DFT results

According to r2SCAN+rVV10, ZnIn2Se2S2 (C2) (at 600 K) has a median free path (heat carriers) of 44 nm, a median speed (heat carriers) of 2.0 km/s and a median lifetime (heat carriers) of 18 ps.
At the r2SCAN and r2SCAN+rVV10 level, Cd1 Se1 Te1 Zn1 (I212121) (remark: signs depend on the cell's orientation) shows a Pockels coefficient (r63) of 3.64 pm/V, a Pockels coefficient (r41) of 3.62 pm/V and a Pockels coefficient (r52) of 3.60 pm/V.